Computed values

rev-vdW-DF2 gives the band of the bend of OH bonded to Si (mixed with the Si-O stretch of OH bonded to Si; motion of the slab's own bonds; the higher in wavenumber of 2 such; one mode per cell) at the reacting site before the step O-MoCl4* + BEt3 → O-MoEtCl3* + BEt2Cl (earlier: MoCl5 binds at O-H and loses Cl as HCl) on hydroxylated (101) face of α-cristobalite SiO2 with 4.9 OH nm⁻² present as single silanols (1.6 nm² cell) (remark: such values missed their lab check in r2SCAN+rVV10) a harmonic vibrational wavenumber ν̃ of 970 cm-1.